We ran r2SCAN, from the Fermi surface on orthorhombic Pt3Si4 (#62) and found that its mean plasma frequency is 3.45 eV.
When La12Rh6Bi (Im-3) is calculated with DFT-r2SCAN, the volume is 29.8 Å³/atom.
We ran DFT-r2SCAN on a (110) slab of triclinic Be4Ac3YO10 (#1) and found that its surface energy is 1.16 J/m2.
We ran r2SCAN+rVV10 on Ag2HgZn2 (R-3m) and found that its bulk modulus is 95 GPa.
We ran r2SCAN+rVV10 on Cs2TiCl6 (Fm-3m) and found that its density is 3.34 g/cm³, its energy above competing phases is -73 meV/atom and its cohesive energy is 3.83 eV/atom. When Cs2TiCl6 (Fm-3m) is measured, the density is 3.28 g/cm³ (298 K).
When rhombohedral WGd6O12 (#148) is calculated with DFT-HSE06, the calculated least direct gap is 4.45 eV and the calculated band gap with spin-orbit coupling is 4.27 eV.
When cubic Zn3NF3 (#221) is calculated with DFT-r2SCAN, the net magnetic moment is 0.00 μB/atom.
When rhombohedral Zr7I6Br8 (#146) (temperature: 900, bands: hse06, carriers: holes, doping: 19) is calculated with perturbation theory (r2SCAN), the electronic permittivity, as AMSET was given it is 9.7.
We ran r2SCAN+rVV10 on a (102) slab of tetragonal Cd2Sc2O (#129) and found that its work function is 3.50 eV.
When rhombohedral PtK4 (#166) is calculated with r2SCAN+rVV10, the bulk modulus is 7 GPa.
We ran DFT-PBEsol on cubic TcMoZr2 (#225) and found that its bulk modulus is 176 GPa.
We ran DFT-r2SCAN on a (110) slab of tetragonal IrTa2B2 (#127) and found that its surface energy is 3.20 J/m2.
When rhombohedral Pt5Te6 (#166) is calculated with r2SCAN+rVV10, the bulk modulus is 64 GPa.
We ran r2SCAN, from the Fermi surface on Pt2GaSn (P63/mmc) and found that its mean plasma frequency is 5.83 eV.
When monoclinic WVCsO6 (#9) is calculated with a learned potential, harmonic, on a structure that the potential relaxed and DFT didn't, the lowest optical phonon at Γ (negative if imaginary) by a learned potential is 45 cm⁻¹, the highest phonon at Γ without the LO shift by a learned potential is 973 cm⁻¹, the lowest phonon among the waves that double the cell (negative if imaginary) by a learned potential is 37 cm⁻¹, the most imaginary phonon (negative, or 0 if there is none) by a learned potential is 0 cm⁻¹, the top of the phonon spectrum by a learned potential is 980 cm⁻¹ and the mean phonon frequency by a learned potential is 375 cm⁻¹.
We ran Boltzmann equation in PET-MAD, on a structure that the potential relaxed and DFT didn't on K2Mg2SbAs (P4mm) (temperature: 300) and found that its mean lattice thermal conductivity at 300 K by the Boltzmann equation in a learned potential is 3.03 W/(m K), its lattice thermal conductivity in its best direction at 300 K by the Boltzmann equation in a learned potential is 3.94 W/(m K), its lattice thermal conductivity in its worst direction at 300 K by the Boltzmann equation in a learned potential is 1.22 W/(m K), its ratio of the best direction's lattice thermal conductivity to the worst's at 300 K by the Boltzmann equation in a learned potential is 3.24, its mean lattice thermal conductivity with one isotope of each element at 300 K by the Boltzmann equation in a learned potential is 3.07 W/(m K) and its mean width of the phonons, as a share of their frequency, at 300 K by the Boltzmann equation in a learned potential is 1.58 %.
When a (111) slab of tetragonal HgAgPd2 (#123) is calculated with DFT-r2SCAN, the surface energy is 1.08 J/m2.
When trigonal ordered Sc0.5Ga0.5N (#156) is calculated with r2SCAN+rVV10, the density is 5.10 g/cm³ and the cohesive energy is 5.50 eV/atom.
We ran DFT-r2SCAN on a (100) slab of orthorhombic ThSb2O7 (#74) and found that its surface energy is 1.51 J/m2.
When tetragonal Zn4Sb2Te3 (#141) is calculated with r2SCAN+rVV10, the net magnetic moment is 0.00 μB/atom.
We ran Boltzmann equation in r2SCAN on orthorhombic ordered Cs1.875Rb0.125SnBr1.5Cl4.5 (#25) (temperature: 300) and found that its ratio of the best direction's lattice thermal conductivity to the worst's at 300 K by the Boltzmann equation in r2SCAN is 1.17 and its mean width of the phonons, as a share of their frequency, at 300 K by the Boltzmann equation in r2SCAN is 7.97 %.
When cubic Sn3Mg (#221) is calculated with DFT-r2SCAN, the density is 6.19 g/cm³, the energy above competing phases is 183 meV/atom, the cohesive energy is 2.76 eV/atom and the states at Fermi level is 0.34 per eV per atom.
When monoclinic Ga2Pd7O10 (#12) is calculated with Meep, on r2SCAN, the wire grid's extinction ratio at 193 nm is 30.2 dB and the wire grid's transmittance at 193 nm is 27 %.
When sodium niobium oxide (phase Q) is calculated with DFT-r2SCAN, the hydrostatic piezoelectric coefficient is 33.3 pC/N, the least principal strain coefficient in a field along the polar axis is -8.1 pC/N, the largest piezoelectric shear coefficient is 155.0 pC/N and the largest coupling of a shear thickness vibration is 64.4 %.